Computed values

formula	symmetry	method	result	measured
Nd2BiHfO4	P4/mmm	r²SCAN	volumetric mass density 8.80 g/cm3; formation energy with respect to competing phases 141 meV/atom; density of states at the Fermi level 0.07 per eV per atom	-
VF2	P-3m1	r²SCAN+U+rVV10	volumetric mass density 4.04 g/cm3; formation energy with respect to competing phases 104 meV/atom	VF2 (P42/mnm): density 3.96 g/cm³ (293 K)
YGe3	Cmcm	r²SCAN	volumetric mass density 6.16 g/cm3; formation energy with respect to competing phases 43 meV/atom; E_coh per atom 4.41 eV/atom; density of states at the Fermi level 0.30 per eV per atom	-
Dy2RhCu	Fm-3m	r²SCAN	volumetric mass density 10.18 g/cm3; formation energy with respect to competing phases 27 meV/atom; density of states at the Fermi level 0.57 per eV per atom	-
YBiAl2O6	Pmc21	r²SCAN	volumetric mass density 7.08 g/cm3; formation energy with respect to competing phases 50 meV/atom; E_coh per atom 6.00 eV/atom	-
Al2SiC	R3m	r²SCAN	volumetric mass density 2.78 g/cm3; formation energy with respect to competing phases 160 meV/atom; E_coh per atom 4.86 eV/atom; density of states at the Fermi level 0.32 per eV per atom	-
Y4In3SnN4	P4/nmm	r²SCAN	volumetric mass density 6.39 g/cm3; formation energy with respect to competing phases 72 meV/atom; E_coh per atom 5.07 eV/atom; density of states at the Fermi level 0.19 per eV per atom	-
Li5Cu2Si2	P-3m1	r²SCAN	volumetric mass density 3.01 g/cm3; formation energy with respect to competing phases -19 meV/atom; E_coh per atom 3.06 eV/atom; density of states at the Fermi level 0.13 per eV per atom	-
SrCaCr(PO4)2	P-1	r²SCAN+U	volumetric mass density 3.73 g/cm3; formation energy with respect to competing phases 34 meV/atom	-
chalcopyrite InGaP2	-	r²SCAN+rVV10	volumetric mass density 4.53 g/cm3; formation energy with respect to competing phases 10 meV/atom; E_coh per atom 3.62 eV/atom	-
Y4Cr2NbSbO14	P2221	r²SCAN+U	volumetric mass density 5.63 g/cm3; formation energy with respect to competing phases 11 meV/atom	-
Pr8YGa	P4/mmm	PBEsol	volumetric mass density 6.68 g/cm3; formation energy with respect to competing phases 43 meV/atom; density of states at the Fermi level 1.31 per eV per atom	-